* trigonal Ba3 O9 Sc2 Ta1 [P3̄m1]: r2SCAN meta-GGA magnetic moment per atom 0.07 μ_B/atom
* monoclinic C₁₈H₁₀Cr₂O₆ [P2₁/c]: r²SCAN+rVV10 magnetic moment per atom 0.00 μ_B/atom
* hexagonal Mn1 Sc2 Si3 [P6₃/mmc]: r2SCAN meta-GGA magnetic moment per atom 0.11 μ_B/atom
* monoclinic Ge2 Li1 Mn1 O6 [C2/c]: r²SCAN+U magnetic moment per atom 0.00 μ_B/atom